When eta2-AlCu (under biaxial strain of +2.4% in the (001) plane) is calculated with DFT-LDA, the longest distance from Al to its first shell of neighbours is 2.965 Å and the strain normal to the (001) plane is -1.732 %.